First-principles data

With DD-PBE0, we obtain for one F atom replacing one O atom in amorphous Ga-Zn oxide (Ga:Zn atomic ratio 1:1) (remark: a learned potential made the glass; not checked against measurements) a standard deviation over sites of the Fermi level, counted upwards from the conduction band minimum, at which the ion takes two electrons and parts into a neutral O vacancy and a distant ion (charge +1) of 0.28 eV. With HSE06, we obtain for interstitial O near the interface of amorphous Al2O3 on amorphous In3GaZn2O8 (1.4 Å into the amorphous Al2O3 from interface 2, bonded to 1 Al + 2 O at charge +2, bonded to 3 Al + 1 In at charge -2) (remark: one site in one model) a net spin moment (charge state -2) of 0.00 μB, a length of the O atom's shortest bond, to Al (charge state -2) of 1.992 Å and an intrinsic atomic orbital (IAO) charge of the O atom (charge state -2) of -0.84 e. With ωB97M-V//r²SCAN+rVV10, we obtain for the reaction SiH3* → SiH2* + H* (decomposition of an adsorbed fragment; the group's H moves to a surface In atom that is two bonds from its site, and its Si atom bonds to a surface As atom that is bonded to its site) at two bonded surface atoms (In-SiH3 and As-H) on otherwise uncovered (110) surface of InAs (1.57 nm² surface cell) (remark: not checked against measurements) a reaction energy of 0.86 eV and a reaction energy (to the product, at the best site found) of 0.80 eV. With r²SCAN+rVV10, we obtain for the reaction Al-N + CH3OH → Al-OCH3 + H-N of one molecule with one Al-N bond in AlN glass (one 1.86 Å bond, chosen for its low-lying saddle point, between the attacked Al (bonded to 4 N) and the leaving N (bonded to 4 Al, at 86°, 107° and 162° to the bond)) (remark: this method missed its lab check on reaction energies; a learned potential made the glass; other bonds change too; the search is unsure in glasses with a metal; the molecule falls apart with no barrier; the attacked bond doesn't fully break) a reaction energy (from the free gas and the empty glass, negative if favourable) of 1.71 eV. Calculations on a Pca2_1 Hf₀.₅Zr₀.₅O₂ (001) slab in vacuum (6 cation layers) (polar axis c, Hf and Zr in alternate planes, 1×2 cell, with 2 × (OH⁻ added on the positive face and H⁺ added on the negative face), doped with 1 La for Hf and 1 F for O per 53 Å² cell, dopants in the outermost cation layer at the polarization's positive face) with r²SCAN+rVV10 (remark: not checked against measurements) yield a mean effective coordination number of La of 5.2, a mean bond length of La of 2.406 Å, a mean Bader charge of La of 2.19 e, a mean number of cations bound to F of 3, a mean bond length of F of 2.550 Å and a mean Bader charge of F of -0.80 e. Calculations on interstitial O near the interface of SiO2 on the polar faces of Al0.25Ga0.75N (2.4 Å into the Al0.25Ga0.75N from interface 2, the N face, (000-1), of Al0.25Ga0.75N against SiO2, bonded to 2 Al + 2 Ga at charge +2, bonded to 2 Al + 1 Ga at charge -2) with TASK (remark: one site in one model; a metastable level in HSE06; the same calculation in HSE06 missed its lab check) yield a transition level above valence band of Al0.25Ga0.75N (0/-1) of 2.28 eV. With r2SCAN, we obtain for a Ga atom (neighbours O at 1.84, 1.84 and 1.87 Å; H at 1.55 Å; nearest metal Ga at 2.78 Å; 1.55 Å from the defect) at an O vacancy holding two H (charge 0; as two H on metals; the missing O was bonded to 3 Ga; nearest metals Ga at 1.7 Å, Ga at 1.9 Å, Ga at 2.3 Å, Ga at 3.3 Å and Ga at 3.4 Å) in a-Ga-Zn-O (cation ratio Ga:Zn = 5:1) (remark: such values missed their lab check; a learned potential made the glass) a quadrupole coupling C_Q of ⁷¹Ga of -27.5 MHz and a field-gradient asymmetry η of 0.69. Calculations on a Zn atom (bonded to 3 O; to 4 O without the defect; 3.40 Å from the defect) at an O vacancy (charge +2; the missing O was bonded to 2 In, 1 Ga and 1 Zn; nearest metals In at 1.9 Å, Ga at 2.0 Å, In at 2.6 Å, In at 2.9 Å and Zn at 3.2 Å) in amorphous multicomponent oxide with In, Ga and Zn cations in a mole ratio of 3:1:2 with HSE06 on r²SCAN geometries (remark: such values missed their lab check; a learned potential made the glass; includes a lasting rearrangement of the glass) yield a quadrupole coupling C_Q of ⁶⁷Zn of 46.7 MHz. With r²SCAN+rVV10, we obtain for rock-salt SrO with 2 Ba for Sr in 16 formula units (one quasi-random cell, stress-free, space group Fmmm, pseudocubic axes a ≤ b ≤ c) (remark: this method missed its lab check) a soft-mode frequency along a of 181 cm-1, a soft-mode frequency along b of 181 cm-1, a soft-mode frequency along c of 179 cm-1, a soft-mode share of the ionic permittivity along a of 0.16, a soft-mode share of the ionic permittivity along b of 0.16 and a soft-mode share of the ionic permittivity along c of 0.44. With RPBE//rev-vdW-DF2, we obtain for the elementary step RhCl(CO)₂* → RhCl(CO)* + CO* on RhAl(110) (Al/Rh termination) precovered with 4.0 C₂H₅ per nm² (surface cell area 1.01 nm²) an activation barrier from the adsorbed reactant of 0.13 eV, an energy of the transition state relative to the gas-phase reactant of -0.74 eV and an energy of the transition state less that on the clean surface, both relative to the gas of 0.93 eV. With transition-state theory on r²SCAN+rVV10, we obtain for the reaction Si-Si + CH3OH → Si-OCH3 + H-Si of one molecule with one Si-Si bond in amorphous hydrogenated silicon with 10 at.% hydrogen content (simulated as H₁₂Si₁₀₈) (d(Si–Si) = 2.29 Å for a single typical bond, attacked Si: 2 H, 2 Si, leaving Si: 4 Si at 101/103/132° to the bond) (remark: not checked against measurements; a learned potential made the glass; other bonds change too; may be several orders of magnitude too high; the highest of 2 saddles; the attacked bond doesn't fully break; a higher saddle may lie on the way; no tunnelling or back reaction) a log10 of the rate constant in s⁻¹ (once the molecule is beside the bond, 25 °C) of -13.4. With binary-encounter-Bethe (BEB) theory on Hartree-Fock orbitals with an ωB97M-V threshold, we obtain for gaseous AsCl2(NiPr2) (name: dichloro(diisopropylamino)arsine) (remark: this method missed its lab check) a peak total electron-impact ionization cross section of 26.9 Å².